Computed values

At the DFT-LDA level, a Sn_Pb× center in Pb2TiSnO6 (Amm2) (30-site supercell, all Δμ = 0 relative to the elemental phases) shows an E_f of 0.13 eV.

At the rSCAN level, Si3GeC2 (010) (Cc) (10.1 Å slab) shows an IP of 5.03 eV.

At the DFT (PBE) level, TaTiC2 (P4/mmm) (remark: doubtful: it includes the strain energy of another functional's geometry) shows an E_form of -0.82 eV per atom.

At the PET-OMat-S (machine-learned potential) level, CoAg (11-20) (P-6m2) (6.7 Å slab) shows a specific surface energy of 0.95 J m-2.

Measurements on SiO2 (P43212) find a formation enthalpy of -909.5 kJ/mol, or -3.142 eV/atom (α-cristobalite, 298 K). At the DFT (PBEsol) level, α-cristobalite SiO2 shows an E_form of -2.87 eV per atom.

According to DFT (PBE), SnSi3 (Cm) has a near-Fermi-level density of states (DOS, window half-width ≈ 0.4 eV) of 0.067 states/eV per atom.

At the HSE06@PBE level, a Sb_P× center in AlInGaPSb2 (P2_1) (simulation box of 24 atoms) shows a calculated largest energy gap near the Fermi level of 0.846 eV and a calculated HOMO-LUMO gap of 0.846 eV.

At the DFT-LDA level, HfTiN2 (010) (C2/m) (4.6 Å slab) (remark: doubtful: it includes the strain energy of another functional's geometry) shows a specific surface energy of 3.45 J m-2.